DFT results

r²SCAN+rVV10 run on (2×1)-reconstructed Si(100) carrying one F on every dimer atom, etch step (*Si)2(*SiF)Si• + CH3F(g) → (*Si)2(*SiF)SiF + CH3(g) (the dangling bond taking F from CH3F), 1.18 nm² supercell (remark: a structure isn't fully relaxed; its electronic state is in doubt) finished: zero-point energy contribution to the activation energy from the adsorbed state = -0.07 eV, ZPE correction to E_TS (referenced to separated reactants) = -0.03 eV